Calculated properties

Task: estimate the PBE0-D3(BJ)//ωB97X-D3(BJ) result for the gas-phase reaction e + AsH(CF$_{3}$) → As(CF$_{3}$) + H⁺ + 2e (remark: not checked against measurements).
Answer: thermodynamic threshold energy at 0 K 16.51 eV

Q: What does PBE0-D3(BJ)//ωB97X-D3(BJ) give for the gas-phase dissociative ionization e⁻ + TeCl(NMe2) → TeCl⁺ + NMe2 + 2 e⁻ (remark: not checked against measurements)?
A: The thermodynamic threshold energy at 0 K is 10.73 eV.